Simulation summary

Q: What does HSEsol give for Pd_{Al}⁰ in Ta2PdAl3 (space group No. 194) (periodic cell with 36 atoms)?
A: The density of states within about 0.4 eV of the Fermi energy is 0.359 states/eV per atom.

Q: What does vdW-DF2 give for V_{Mg}⁰ (next to 10 Mg and 2 Nb) in Mg14NbBi (space group No. 187) (periodic cell with 48 atoms)?
A: The density of states within about 0.4 eV of the Fermi energy is 0.502 states/eV per atom.

Task: estimate the LDA result for Mg substituting for Zn (6-fold site) in CaZn2 (space group P63/mmc) (1 in 24).
Answer: density of states within about 0.4 eV of the Fermi energy 0.484 states/eV per atom

Task: estimate the r²SCAN+D3(BJ) result for H_{O} (next to 1 Cu) in dicalcium cuprate (Ca2CuO3) (space group No. 71) (doped with 6.67% hydrogen).
Answer: density of states within about 0.4 eV of the Fermi energy 0.171 states/eV per atom

Task: estimate the r²SCAN+SOC result for Sr_{Y} (site 3 of 3) in MgY3Ag4 (space group No. 123) (on 1 of 12 sublattice sites).
Answer: density of states within about 0.4 eV of the Fermi energy 0.682 states/eV per atom

Task: estimate the r²SCAN-L result for a neutral V vacancy (site 1 of 5) in V11Mo (space group Immm) (24-atom cell).
Answer: density of states within about 0.4 eV of the Fermi energy 1.489 states/eV per atom

Task: estimate the TM result for V_{Y}⁰ (site 1 of 2) in Y2HfZrN4 (space group No. 10) (periodic cell with 64 atoms) (remark: doubtful).
Answer: density of states within about 0.4 eV of the Fermi energy 0.191 states/eV per atom

Q: What does HSE06 give for V_{Sc}⁰ (8-fold site) in Sc4AgZnGa2 (space group No. 166) (periodic cell with 32 atoms)?
A: The density of states within about 0.4 eV of the Fermi energy is 0.494 states/eV per atom.

Task: estimate the optB88-vdW result for Fe substituting for Ni (next to 1 Co, 1 Ge, 7 Ni and 4 Si) in CoNi7Si2Ge2 (space group Pm) (1 in 14).
Answer: density of states within about 0.4 eV of the Fermi energy 0.567 states/eV per atom

Q: What does r2SCAN give for Ir_{Si} in fluorite-type cobalt disilicide (on 1 of 32 sublattice sites)?
A: The density of states within about 0.4 eV of the Fermi energy is 0.340 states/eV per atom.

Task: estimate the vdW-DF3-opt1 result for Ta_{Mo} in W7Mo (space group No. 166) (on 1 of 4 sublattice sites).
Answer: density of states within about 0.4 eV of the Fermi energy 0.537 states/eV per atom

Q: What does MVS give for Ni_{Pt} in 1T-platinum ditelluride (on 1 of 9 sublattice sites)?
A: The density of states within about 0.4 eV of the Fermi energy is 0.323 states/eV per atom.